First-principles data

In experiments on Y2O3 (Ia-3), the band gap is 5.6 eV (approximate value). hybrid DFT (HSE06) gives A-type Y2O3 [P-3m1] a computed smallest direct gap of 6.081 eV.
In the lab, unstrained GaP (F-43m) shows a hole mass of 0.5 m_e (mean value). PBEsol+D3 gives wurtzite GaP [No. 186] (+1.12% shear, axes [1-100] and [11-20]) a hole mass (harmonic mean over directions) of 0.262 m_e, an energy relative to the unstrained cell of 0.405 meV/atom and a shear stress of 0.567 GPa.
PET-OMat-S (machine-learned potential) predicts that EuPd5 [P6/mmm] (+1% biaxial strain in the (0001) plane) has an energy relative to the unstrained cell of 2.063 meV/atom and a mean in-plane stress, positive in tension of 1.728 GPa.
DFT (r2SCAN) gives L12 PdCu3 [No. 221] (under uniaxial strain of +0.75% in the [110] direction) (remark: doubtful: the k-mesh, or the interpolation on it, may be too coarse) a density of states within about 0.2 eV of the Fermi level of 0.361 states/eV per atom and a mean Fermi velocity of 7.287 10⁵ m/s.
HSE06+D3(BJ) gives C18H10Cl2 [No. 2] a lowest optical phonon at the zone centre (negative if imaginary) of 24.18 cm⁻¹.
GFN1-xTB (tight binding) gives Cu2ZnCl4 [No. 121] an elastic constant C33 of 34.85 GPa, an elastic constant C44 of 9.73 GPa, a Poisson's ratio (Hill average) of 0.352, a longitudinal speed of sound in a polycrystal of 3.014 km/s, a transverse speed of sound in a polycrystal of 1.441 km/s and an elastic Debye temperature of 168.3 K.
MS-PBEl gives Y2Ni3MnGe4 [P-4m2] a density of states within about 0.2 eV of the Fermi level of 0.489 states/eV per atom, a spin polarisation near the Fermi level of 6.06 % and a largest spin moment on one atom of 3.312 μB.
rev-vdW-DF2 gives WOBrCl3 [No. 1] a mean electron mass of 1.56 electron masses.
MACE-MPA-0 (machine-learned potential) predicts that La4Co2ZnCd2 [Pm] (+3% biaxial strain in the (001) plane) has a volume of 26.0 Å³ per atom.
rMS-RPBEl gives Lu2C [No. 164] an energy of formation of -0.34 eV per atom.
DFT-PBEsol predicts that Ag2MgSiSeTe3 [No. 8] has a bulk modulus of 48 GPa.
DFT-PBEsol gives Cs2ThI6 [No. 225] a shear modulus (Hill average) of 5.10 GPa, a Young's modulus (Hill average) of 13.12 GPa, an elastic constant C11 of 15.36 GPa, an elastic constant C12 of 7.71 GPa and an elastic constant C44 of 6.18 GPa.